crystal & space group & system & theory & computed VBM–CBM gap [eV] \\
\hline
ordered CdS0.8Se0.2 & R3m & - & PBEsol & 0.65 \\
Li4CaB2O6 & Pnnm & +3% biaxial strain in the (100) plane & HSE06@PBE & 6.20 \\
Ga5AlP4As2 & P3m1 & +1.6% uniaxial strain along [11-20] & HSE06@PBE & 1.04 \\
LaScSb2O6 & R3m & - & GW (G₀W₀@PBE) & 4.71 \\